{"compound": "Fe2VO4", "space_group": "#160", "system": "transition: Curie", "method": "PBE force theorem, mean field", "Curie temperature T_C in the mean-field approximation (force theorem) [K]": 1238}
{"compound": "Co5H", "space_group": "#87", "system": "transition: Curie", "method": "PBE force theorem, mean field", "Curie temperature T_C in the mean-field approximation (force theorem) [K]": 1417}